Relaxed structures from a DFT study of cyclo[C(CH3)N(CH3)SiHN(CH3)] adsorbed on Ni/Si-terminated NiSi(010) (axes b < a < c)

They can include metastable forms and reference structures, such as a clean host or a free molecule. Learned potentials proposed many of the starting structures, and made any amorphous part.

A slab (C4H10N2Ni40Si41), relaxed in rev-vdW-DF2 with the first 32 atoms held:
97
Lattice="11.2008 0 0 -5.6004 10.3126 0 0 0 25" pbc="T T F"
Ni 1.742 0.04 6
Ni 7.342 0.04 6
Si -0.473 0.931 6
Si 5.128 0.931 6
Ni 1.058 2.618 6
Ni 6.659 2.618 6
Si 3.273 3.509 6
Si 8.873 3.509 6
Ni 1.742 5.196 6
Ni 7.343 5.196 6
Si -0.473 6.087 6
Si 5.128 6.087 6
Ni 1.058 7.774 6
Ni 6.659 7.774 6
Si -2.328 8.666 6
Si 3.273 8.666 6
Si 2.328 1.647 7.682
Si 7.928 1.647 7.682
Ni -1.058 2.538 7.682
Ni 4.542 2.538 7.682
Si 0.473 4.225 7.682
Si 6.073 4.225 7.682
Ni -1.742 5.117 7.682
Ni 3.858 5.117 7.682
Si -3.273 6.803 7.682
Si 2.328 6.803 7.682
Ni -1.058 7.695 7.682
Ni 4.542 7.695 7.682
Si 0.473 9.382 7.682
Si 6.073 9.382 7.682
Ni -1.742 10.273 7.682
Ni 3.858 10.273 7.682
Si 5.145 0.96 9.322
Ni 6.661 2.636 9.349
Si -0.443 6.074 9.336
Ni 6.641 7.783 9.334
Si -2.37 8.673 9.31
Si 3.277 8.675 9.349
Ni 1.73 0.057 9.361
Ni 7.364 0.055 9.358
Si -0.477 0.931 9.362
Ni 1.045 2.626 9.366
Si 3.262 3.515 9.354
Si 8.869 3.517 9.358
Ni 1.75 5.201 9.358
Ni 7.33 5.208 9.409
Si 5.125 6.084 9.36
Ni 1.085 7.784 9.381
Ni -1.048 7.702 10.912
Ni -1.754 10.299 10.941
Si 7.944 1.636 11.032
Ni 4.491 2.528 11.032
Si 0.444 4.208 11.036
Si 6.017 4.196 11.042
Ni -1.733 5.129 11.03
Si -3.222 6.879 11.025
Ni 4.546 7.697 11.028
Si 0.418 9.426 10.978
Si 2.292 1.628 11.068
Ni -1.092 2.53 11.051
Ni 3.874 5.118 11.071
Si 2.356 6.783 11.061
Si 6.094 9.345 11.052
Ni 3.902 10.264 11.071
Ni 7.288 0.072 12.53
Ni 7.309 5.272 12.47
Ni 1.006 7.84 12.487
Ni 1.745 0.003 12.649
Ni 1.026 2.631 12.585
Ni 6.629 2.619 12.558
Si 8.733 3.514 12.65
Ni 1.71 5.219 12.569
Si 3.159 8.655 12.623
Si 5.142 0.869 12.688
Si 3.15 3.478 12.667
Si -0.404 6.087 12.652
Si 5.193 6.205 12.695
Ni 6.868 7.851 12.728
Si -2.167 8.72 12.667
Si -0.475 0.945 12.785
N 4.07 8.398 14.257
Si 5.769 9.41 14.28
C 4.809 7.059 14.451
N 6.167 7.641 14.643
H 2.868 9.852 15.189
H 3.243 5.885 15.33
H 7.377 6.018 15.28
C 3.202 8.823 15.392
H 2.314 8.178 15.461
H 4.875 5.267 15.621
C 4.276 6.188 15.564
C 7.118 7.051 15.575
H -3.158 7.644 15.554
H -5.256 10.04 15.637
H 3.759 8.812 16.339
H 4.29 6.672 16.553
H 6.722 7.047 16.606

A slab (C4H10N2Ni40Si41), relaxed in rev-vdW-DF2 with the first 32 atoms held:
97
Lattice="11.2008 0 0 -5.6004 10.3126 0 0 0 25" pbc="T T F"
Ni 1.742 0.04 6
Ni 7.342 0.04 6
Si -0.473 0.931 6
Si 5.128 0.931 6
Ni 1.058 2.618 6
Ni 6.659 2.618 6
Si 3.273 3.509 6
Si 8.873 3.509 6
Ni 1.742 5.196 6
Ni 7.343 5.196 6
Si -0.473 6.087 6
Si 5.128 6.087 6
Ni 1.058 7.774 6
Ni 6.659 7.774 6
Si -2.328 8.666 6
Si 3.273 8.666 6
Si 2.328 1.647 7.682
Si 7.928 1.647 7.682
Ni -1.058 2.538 7.682
Ni 4.542 2.538 7.682
Si 0.473 4.225 7.682
Si 6.073 4.225 7.682
Ni -1.742 5.117 7.682
Ni 3.858 5.117 7.682
Si -3.273 6.803 7.682
Si 2.328 6.803 7.682
Ni -1.058 7.695 7.682
Ni 4.542 7.695 7.682
Si 0.473 9.382 7.682
Si 6.073 9.382 7.682
Ni -1.742 10.273 7.682
Ni 3.858 10.273 7.682
Si 5.154 0.893 9.337
Ni 1.027 2.627 9.341
Si 3.202 3.505 9.291
Si 5.183 6.127 9.288
Si 3.269 8.7 9.345
Ni 1.737 0.047 9.403
Ni 7.345 0.044 9.366
Si -0.482 0.93 9.372
Ni 6.684 2.617 9.374
Si 8.887 3.519 9.357
Ni 1.711 5.218 9.362
Ni 7.382 5.212 9.361
Si -0.502 6.09 9.381
Ni 1.029 7.783 9.36
Ni 6.682 7.803 9.353
Si -2.308 8.655 9.383
Ni 3.863 5.15 10.835
Ni 4.533 2.521 10.861
Si 5.99 4.264 10.94
Si 2.366 1.703 11.032
Si 2.353 6.845 10.989
Ni 4.52 7.711 10.979
Si 0.435 9.335 11.048
Ni -1.748 10.255 11.042
Si 7.935 1.61 11.068
Ni -1.069 2.556 11.052
Si 0.514 4.196 11.085
Ni -1.702 5.102 11.121
Si -3.272 6.78 11.062
Ni -1.104 7.652 11.147
Si 6.047 9.373 11.053
Ni 3.899 10.295 11.11
Ni 6.509 2.665 12.45
Ni 1.71 0.124 12.525
Ni 1.929 5.241 12.516
Ni 7.203 5.222 12.53
Ni 7.311 0.033 12.566
Si 8.645 3.479 12.586
Si 3.47 3.556 12.617
Ni 1.1 7.772 12.586
Ni 6.575 7.759 12.563
Si 5.176 0.876 12.662
Si -0.377 1.1 12.724
Ni 1.287 2.731 12.694
Si 5.042 6.018 12.662
Si 3.211 8.627 12.681
Si -2.52 8.658 12.686
Si -0.267 5.977 12.761
N 9.379 3.146 14.325
C -0.82 1.976 14.461
Si -0.432 4.42 14.518
N 0.439 2.829 14.572
H 7.576 2.42 15.207
H 7.769 4.189 15.193
C 8.3 3.237 15.348
H 1.854 1.504 15.43
H 9.142 0.537 15.452
H 2.247 3.232 15.544
C 10.101 1.05 15.621
C 1.427 2.504 15.61
H 10.877 0.271 15.651
H -0.515 4.912 15.941
H 8.716 3.219 16.363
H 10.072 1.549 16.602
H 0.993 2.545 16.624

A slab (C4H10N2Ni40Si41), relaxed in rev-vdW-DF2 with the first 32 atoms held:
97
Lattice="11.2008 0 0 -5.6004 10.3126 0 0 0 25" pbc="T T F"
Ni 1.742 0.04 6
Ni 7.342 0.04 6
Si -0.473 0.931 6
Si 5.128 0.931 6
Ni 1.058 2.618 6
Ni 6.659 2.618 6
Si 3.273 3.509 6
Si 8.873 3.509 6
Ni 1.742 5.196 6
Ni 7.343 5.196 6
Si -0.473 6.087 6
Si 5.128 6.087 6
Ni 1.058 7.774 6
Ni 6.659 7.774 6
Si -2.328 8.666 6
Si 3.273 8.666 6
Si 2.328 1.647 7.682
Si 7.928 1.647 7.682
Ni -1.058 2.538 7.682
Ni 4.542 2.538 7.682
Si 0.473 4.225 7.682
Si 6.073 4.225 7.682
Ni -1.742 5.117 7.682
Ni 3.858 5.117 7.682
Si -3.273 6.803 7.682
Si 2.328 6.803 7.682
Ni -1.058 7.695 7.682
Ni 4.542 7.695 7.682
Si 0.473 9.382 7.682
Si 6.073 9.382 7.682
Ni -1.742 10.273 7.682
Ni 3.858 10.273 7.682
Ni 7.359 0.047 9.332
Si -0.452 0.93 9.322
Si 5.148 0.962 9.338
Si 8.87 3.521 9.343
Si -0.444 6.08 9.342
Ni 6.64 7.77 9.328
Si -2.356 8.679 9.326
Si 3.262 8.653 9.342
Ni 1.73 0.063 9.402
Ni 1.056 2.636 9.354
Ni 6.666 2.641 9.394
Si 3.282 3.522 9.362
Ni 1.749 5.199 9.367
Ni 7.335 5.195 9.396
Si 5.107 6.089 9.367
Ni 1.061 7.794 9.365
Si 7.955 1.593 11.022
Ni -1.076 2.502 11.011
Ni -1.695 5.138 11.034
Si -3.239 6.829 11.003
Ni -1.063 7.721 10.963
Si 6.064 9.292 11.028
Si 0.467 9.435 11.036
Ni 3.882 10.244 10.994
Ni -1.729 10.303 10.958
Si 2.317 1.719 11.077
Ni 4.522 2.549 11.087
Si 0.485 4.185 11.075
Si 6.032 4.219 11.082
Ni 3.853 5.129 11.074
Si 2.289 6.781 11.064
Ni 4.491 7.684 11.06
Ni 1.818 0.021 12.446
Si -0.273 0.856 12.544
Ni 7.335 5.265 12.532
Ni 6.716 2.589 12.607
Si 8.817 3.583 12.563
Ni 1.681 5.26 12.632
Ni 0.992 7.847 12.569
Ni 6.717 7.784 12.594
Si 3.097 8.647 12.626
Ni 7.336 0.123 12.741
Si 5.148 0.878 12.657
Si 3.122 3.518 12.695
Si -0.447 6.128 12.677
Si 5.199 6.091 12.719
Si -2.319 8.625 12.678
Ni 0.977 2.67 12.766
N 9.459 3.087 14.25
N 10.251 0.954 14.273
Si 8.399 1.409 14.272
C -0.39 2.396 14.355
H 4.608 9.297 14.988
H 8.096 4.451 15.084
H -5.001 10.083 15.121
H -1.397 4.939 15.239
C 5.115 10.244 15.23
C -2.087 4.082 15.29
C 0.362 2.684 15.637
H 8.071 1.417 15.745
H 1.287 2.092 15.656
H 0.661 3.741 15.659
H 10.466 0.22 16.26
H 9.135 3.632 16.291
H -0.215 2.461 16.552

A slab (C4H10N2Ni40Si41), relaxed in rev-vdW-DF2 with the first 32 atoms held:
97
Lattice="11.2008 0 0 -5.6004 10.3126 0 0 0 25" pbc="T T F"
Ni 1.742 0.04 6
Ni 7.342 0.04 6
Si -0.473 0.931 6
Si 5.128 0.931 6
Ni 1.058 2.618 6
Ni 6.659 2.618 6
Si 3.273 3.509 6
Si 8.873 3.509 6
Ni 1.742 5.196 6
Ni 7.343 5.196 6
Si -0.473 6.087 6
Si 5.128 6.087 6
Ni 1.058 7.774 6
Ni 6.659 7.774 6
Si -2.328 8.666 6
Si 3.273 8.666 6
Si 2.328 1.647 7.682
Si 7.928 1.647 7.682
Ni -1.058 2.538 7.682
Ni 4.542 2.538 7.682
Si 0.473 4.225 7.682
Si 6.073 4.225 7.682
Ni -1.742 5.117 7.682
Ni 3.858 5.117 7.682
Si -3.273 6.803 7.682
Si 2.328 6.803 7.682
Ni -1.058 7.695 7.682
Ni 4.542 7.695 7.682
Si 0.473 9.382 7.682
Si 6.073 9.382 7.682
Ni -1.742 10.273 7.682
Ni 3.858 10.273 7.682
Ni 7.364 0.032 9.328
Si -0.459 0.92 9.338
Si 5.158 0.946 9.324
Ni 1.045 2.629 9.331
Si 3.253 3.538 9.338
Si 8.854 3.506 9.322
Si -0.464 6.099 9.34
Si -2.353 8.659 9.343
Ni 1.741 0.055 9.365
Ni 6.672 2.646 9.402
Ni 1.738 5.218 9.393
Ni 7.346 5.21 9.357
Si 5.121 6.098 9.361
Ni 1.067 7.779 9.396
Ni 6.655 7.779 9.364
Si 3.294 8.663 9.365
Si 7.936 1.56 11.031
Si 2.33 1.703 11.037
Ni -1.082 2.509 10.992
Ni 4.527 2.565 10.96
Si 0.451 4.168 11.018
Ni -1.719 5.083 11.008
Ni -1.103 7.713 11.033
Si 0.438 9.409 11.005
Ni -1.735 10.306 10.963
Si 6.079 4.294 11.078
Ni 3.875 5.129 11.083
Si -3.283 6.766 11.074
Si 2.365 6.795 11.085
Ni 4.547 7.701 11.07
Si 6.106 9.357 11.059
Ni 3.908 10.265 11.052
Ni 6.582 2.601 12.451
Si 8.675 3.436 12.541
Ni 1.068 7.846 12.536
Ni 7.287 0.048 12.594
Ni 1.799 0.109 12.563
Si -0.305 0.912 12.623
Ni 1.68 5.162 12.613
Si -0.414 6.164 12.561
Ni 6.718 7.839 12.63
Si 5.121 0.891 12.682
Ni 1.06 2.7 12.743
Si 3.255 3.457 12.663
Si 5.276 6.095 12.694
Si -2.354 8.71 12.672
Si 3.207 8.673 12.718
Ni 7.42 5.247 12.761
N -1.063 5.681 14.246
N -1.849 3.547 14.269
Si 0.005 4.003 14.268
C -2.412 4.988 14.348
H 9.395 1.579 14.991
H 7.804 2.368 15.127
H 0.3 7.046 15.081
C 8.889 2.527 15.231
H -1.408 7.537 15.228
C -0.719 6.679 15.284
H 7.11 4.68 15.647
C 8.032 5.278 15.628
H 7.728 6.333 15.646
H 0.331 4.015 15.742
H 9.141 2.821 16.26
H -0.745 6.232 16.287
H -2.593 5.058 16.545

A slab (C4H10N2Ni40Si41), relaxed in rev-vdW-DF2 with the first 32 atoms held:
97
Lattice="11.2008 0 0 -5.6004 10.3126 0 0 0 25" pbc="T T F"
Ni 1.742 0.04 6
Ni 7.342 0.04 6
Si -0.473 0.931 6
Si 5.128 0.931 6
Ni 1.058 2.618 6
Ni 6.659 2.618 6
Si 3.273 3.509 6
Si 8.873 3.509 6
Ni 1.742 5.196 6
Ni 7.343 5.196 6
Si -0.473 6.087 6
Si 5.128 6.087 6
Ni 1.058 7.774 6
Ni 6.659 7.774 6
Si -2.328 8.666 6
Si 3.273 8.666 6
Si 2.328 1.647 7.682
Si 7.928 1.647 7.682
Ni -1.058 2.538 7.682
Ni 4.542 2.538 7.682
Si 0.473 4.225 7.682
Si 6.073 4.225 7.682
Ni -1.742 5.117 7.682
Ni 3.858 5.117 7.682
Si -3.273 6.803 7.682
Si 2.328 6.803 7.682
Ni -1.058 7.695 7.682
Ni 4.542 7.695 7.682
Si 0.473 9.382 7.682
Si 6.073 9.382 7.682
Ni -1.742 10.273 7.682
Ni 3.858 10.273 7.682
Si -0.46 0.94 9.336
Ni 1.074 2.631 9.345
Si 8.841 3.506 9.312
Ni 7.333 5.208 9.342
Si -0.441 6.111 9.325
Ni 1.061 7.796 9.346
Si 3.255 8.664 9.336
Ni 1.752 0.047 9.373
Ni 7.327 0.044 9.385
Si 5.116 0.941 9.365
Ni 6.636 2.628 9.373
Si 3.292 3.519 9.377
Ni 1.76 5.216 9.367
Si 5.136 6.088 9.354
Ni 6.664 7.785 9.381
Si -2.324 8.673 9.357
Ni -1.738 5.106 10.914
Si 2.347 1.651 11.044
Si 7.976 1.684 11.003
Ni -1.068 2.549 10.973
Si 0.459 4.216 10.998
Si -3.238 6.798 11.04
Ni -1.077 7.682 11.037
Ni 4.525 7.683 11.012
Si 6.01 9.386 11.007
Ni 3.847 10.268 10.992
Ni 4.522 2.559 11.118
Si 6.077 4.232 11.056
Ni 3.879 5.149 11.065
Si 2.304 6.845 11.092
Si 0.479 9.328 11.069
Ni -1.706 10.268 11.07
Ni 1.682 0.074 12.506
Ni 6.704 7.844 12.536
Ni 7.463 0.076 12.596
Si 5.259 0.917 12.617
Ni 1.019 2.647 12.557
Ni 6.722 2.646 12.57
Ni 1.688 5.231 12.561
Ni 7.382 5.229 12.584
Si -0.448 6.011 12.593
Si -0.444 0.915 12.653
Si 3.133 3.534 12.671
Si 8.866 3.503 12.675
Si 5.251 6.106 12.682
Ni 1.034 7.806 12.73
Si 3.258 8.603 12.718
Si -2.338 8.73 12.731
N 4.838 0.204 14.36
C -1.294 9.056 14.423
Si 1.015 9.898 14.545
N 0.048 8.366 14.552
H 3.205 1.415 14.993
H 4.828 2.131 15.19
C 4.248 1.199 15.278
H -0.422 6.473 15.399
H -3.138 9.417 15.486
H 1.261 7.001 15.565
C 0.218 7.348 15.596
H -2.535 7.763 15.601
C -2.223 8.818 15.602
H 1.457 10.207 15.954
H 4.291 0.854 16.319
H 0.004 7.735 16.608
H -1.768 9.044 16.579
